DFT results

[GGA-PBE] RhCo (space group Imma): volume = 12.7 A^3/atom